At the transition-state theory on r2SCAN+rVV10 level, the reaction O-[C4H12NSi]* + HfCl4 → O-HfCl3* + [C4H12NSi]Cl* at a full inhibitor layer of (dimethylamino)trimethylsilane (bound by SiMe3(NMe2) → SiC4H12N* + CH3*; 0.9 per nm²) on bare amorphous Al2O3 (1.11 nm² cell, gas at 10 Pa) (remark: not checked against measurements; from a constrained structure, not a true saddle; one patch of a glass that a learned potential made; the product can fall back, so it assumes a further step that takes 1 s; with estimated vibrations) shows a log10 of the net rate per site in s⁻¹ at 150 °C, ignoring competing reactions of -16.4, a log10 of the net rate per site in s⁻¹ at 250 °C, ignoring competing reactions of -10.8 and a log10 of the net rate per site in s⁻¹ at 350 °C, ignoring competing reactions of -8.4.
According to optB88-vdW//rev-vdW-DF2, the reaction hfac* + O* → CF3C(O)CC(CF3)O* + OH* on Ru(0001) (hfac: hexafluoroacetylacetonate) (remark: not checked against measurements) has a ΔEr (each adsorbed species calculated separately) of 0.81 eV.
At the HSE level, silicon dangling bond with two N neighbors and one O neighbor, near the interface between Si(001) and Si4O5N2 (4.1 Å into the amorphous Si4O5N2 from interface 1, total charge 0, reaction: Si-H + HF → Si-F + H2) (remark: one path at one site in one model; an end point may not be fully relaxed; the path dips below its end; the products have a lower arrangement; not checked against measurements) shows a reaction energy of -0.73 eV.
According to rev-vdW-DF2, NH2NH on the (111) surface of molybdenum has a q_Bader(ads) of -0.53 e, an adsorbate-induced work function change, one adsorbate per 1.2 nm² of -0.61 eV and an upper end of the adsorbate's harmonic vibrational spectrum of 3353 cm⁻¹.